| formula | symmetry | case | functional | remark | result |
|---|---|---|---|---|---|
| C₆H₄ClNO₂ | P-1 | - | r2SCAN+rVV10 | - | directionally averaged hole effective mass (harmonic mean) 3.020 m0 |
| Hg₃PbSeTe₃ | Pmm2 | - | PBEsol+D3(BJ) | - | directionally averaged hole effective mass (harmonic mean) 2.164 m0 |
| AlScLu₂O₆ | C2/m | - | r²SCAN | - | directionally averaged hole effective mass (harmonic mean) 1.300 m0 |
| AsOF | Cc | +2% isotropic strain within the (100) plane | r²SCAN | - | directionally averaged hole effective mass (harmonic mean) 1.710 m0 |
| PbFCl-type LaSF | - | +0.5% isotropic strain within the (001) plane | mBJ | - | directionally averaged hole effective mass (harmonic mean) 1.283 m0 |
| Ca₅N₂SeS | Cm | - | GLLB-SC | - | directionally averaged hole effective mass (harmonic mean) 0.864 m0 |
| C₄H₁₂Br₄FeP | F-43m | at 1.5 GPa | HSE06+D3 | - | directionally averaged hole effective mass (harmonic mean) 0.940 m0; maximum site-projected spin moment 3.935 μB |
| C₂N₂S₃ | Pnma | keeping the C₂N₂Se₃ lattice | r2SCAN+D3(BJ) | doubtful | directionally averaged hole effective mass (harmonic mean) 3.144 m0 |
| AgFeBr2I2 | C2 | - | r²SCAN | doubtful | directionally averaged hole effective mass (harmonic mean) 1.205 m0 |
| Al₂CuPSe₂ | I-4m2 | - | LDA | - | directionally averaged hole effective mass (harmonic mean) 0.397 m0 |
| Nb₄AgCu₃O₁₂ | P1 | at 7.5 GPa | GGA-PBEsol | - | directionally averaged hole effective mass (harmonic mean) 2.559 m0 |
| hexagonal SrNiO3 | P63/mmc | +3% uniaxial strain along [1-100], other dimensions held | HISS | doubtful | directionally averaged hole effective mass (harmonic mean) 1.888 m0 |